Calculated properties

Q: What does PBEsol give for vacancy-ordered double perovskite rubidium hexabromotitanate(IV)?
A: The E$_f$ is -1.64 eV/atom.
When it is measured, the formation enthalpy is -1517 kJ/mol.

Task: estimate the LDA result for LiCu$_6$Ge (space group P$\bar{6}$m2).
Answer: E$_f$ -0.05 eV/atom

Task: estimate the BEEF-vdW result for YSc$_5$AlN$_7$ (space group R3m) (remark: doubtful: it includes the strain energy of another functional's geometry).
Answer: E$_f$ -1.70 eV/atom

Task: estimate the PBEsol result for Ag2InGaTeSe3 (space group P1).
Answer: E$_f$ -0.34 eV/atom

Q: What does HSE06 give for PtPd$_5$GeSi$_2$ (space group Amm2)?
A: The E$_f$ is -0.81 eV/atom.

Task: estimate the rMS-RPBEl result for MgPt$_3$In$_2$ (space group P$\bar{3}$m1) (remark: doubtful: it includes the strain energy of another functional's geometry).
Answer: E$_f$ -0.56 eV/atom

Task: estimate the PET-OMAD-S (machine-learned potential) result for MgPtPd$_2$ (space group P4/mmm).
Answer: E$_f$ -0.51 eV/atom

Q: What does optB88-vdW give for Pb$_3$HgS$_4$ (space group P4/mmm) (remark: doubtful: it includes the strain energy of another functional's geometry)?
A: The E$_f$ is -0.55 eV/atom.

Task: estimate the PET-OMat-S (machine-learned potential) result for WGeSi (space group Cmmm).
Answer: E$_f$ -0.10 eV/atom

Q: What does r2SCAN give for HfAgPtPd (space group Pmmm)?
A: The E$_f$ is -0.56 eV/atom.

Task: estimate the r2SCAN+SOC result for CaY$_3$Au$_4$Li$_4$ (space group Cm).
Answer: E$_f$ -0.60 eV/atom

Q: What does WC give for Sr4GeS5 (space group I4/mmm)?
A: The E$_f$ is -1.92 eV/atom.

Q: What does r2SCAN+D3(BJ)-ATM give for Al$_3$PSb$_2$ (space group P3m1)?
A: The E$_f$ is -0.32 eV/atom.

Task: estimate the PBEsol result for ZrTiSn$_2$C$_4$ (space group P3m1).
Answer: E$_f$ 0.36 eV/atom

Q: What does LDA give for Ta$_2$VCN$_2$ (space group Cm) (remark: doubtful: it includes the strain energy of another functional's geometry)?
A: The E$_f$ is -1.31 eV/atom.

Q: What does HSE06 give for HfSnS$_2$Te$_2$ (space group P$\bar{3}$m1) (remark: doubtful: it includes the strain energy of another functional's geometry)?
A: The E$_f$ is -0.66 eV/atom.